| Formula | System | Theory | Shortest distance from the molecule's S to the surface's Ru [Å] | Net Bader charge of the adsorbed molecule [e] |
|---|---|---|---|---|
| Ru(0001) (clean surface) | methanethiol adsorbed, 1.01 nm² surface unit cell | r2SCAN+rVV10 | 2.31 | 0.01 |